| Crystal | System | Method | Remark | Result |
|---|---|---|---|---|
| pristine GaN(10-10) | ordered monolayer of the phosphonic acid C11H26NO3P (R-PO(OH)2 → RPO3H* + H*, R = 11-aminoundecyl, H* on a surface anion), 4.06 molecules per nm², 2 per cell | rev-vdW-DF2 | protons moved, so the layer isn't quite the equation's product | number of gauche bonds in the tails 0 per cell; mean number of bonds to the surface 1.5 per molecule; mean bond length from the molecule's O to the surface's Ga 1.86 Å |
| bare Ag(111) | ordered monolayer of the alkyne C12H5F17 (R-C≡CH → RCC* + ½ H2, R = 1H,1H,2H,2H-perfluorodecyl), 2.32 molecules per nm², 1 per cell | rev-vdW-DF2 | - | number of gauche bonds in the tails 0 per cell; mean number of bonds to the surface 3 per molecule; mean bond length from the molecule's C to the surface's Ag 2.29 Å |
| bare rutile SnO2(110) | ordered monolayer of the carboxylic acid C13H26O2 (R-COOH → RCOO* + H*, R = dodecyl, H* on a surface anion), 2.33 molecules per nm², 1 per cell | rev-vdW-DF2 | sensitive to the slab's thickness | number of gauche bonds in the tails 0 per cell; mean number of bonds to the surface 2 per molecule; mean bond length from the molecule's O to the surface's Sn 2.17 Å |
| clean Au(111) | ordered monolayer of the alcohol C10H5F17O (R-OH → RO* + ½ H2, R = 1H,1H,2H,2H-perfluorodecyl), 2.75 molecules per nm², 1 per cell | rev-vdW-DF2 | without the herringbone reconstruction | number of gauche bonds in the tails 0 per cell; mean number of bonds to the surface 3 per molecule; mean bond length from the molecule's O to the surface's Au 2.34 Å |
| bare Ru(0001) | ordered monolayer of the phosphonic acid C12H27O3P (R-PO(OH)2 → RPO3H* + ½ H2, R = dodecyl), 4.54 molecules per nm², 2 per cell | rev-vdW-DF2 | - | number of gauche bonds in the tails 0 per cell; mean number of bonds to the surface 3 per molecule; mean bond length from the molecule's O to the surface's Ru 2.23 Å |
| bare Ir(111) | ordered monolayer of the carboxylic acid C12H25NO2 (R-COOH → RCOO* + ½ H2, R = 11-aminoundecyl), 5.24 molecules per nm², 1 per cell | rev-vdW-DF2 | - | number of gauche bonds in the tails 0 per cell; mean number of bonds to the surface 2 per molecule; mean bond length from the molecule's O to the surface's Ir 2.11 Å |
| pristine MgO(100) | ordered monolayer of the sulfonic acid C8H18O3S (R-SO3H → RSO3* + H*, R = octyl, H* on a surface anion), 3.25 molecules per nm², 2 per cell | rev-vdW-DF2 | - | number of gauche bonds in the tails 0 per cell; mean number of bonds to the surface 2.5 per molecule; mean bond length from the molecule's O to the surface's Mg 2.17 Å |
| uncoated rutile-phase TiO2(110) | ordered monolayer of the thiol C12H23F3S (R-SH → RS* + H*, R = 12,12,12-trifluorododecyl, H* on a surface anion), 3.92 molecules per nm², 3 per cell | rev-vdW-DF2 | sensitive to the slab's thickness; not every molecule is bonded to the surface; protons moved, so the layer isn't quite the equation's product | number of gauche bonds in the tails 0 per cell; mean number of bonds to the surface 0.67 per molecule; mean bond length from the molecule's S to the surface's Ti 2.41 Å |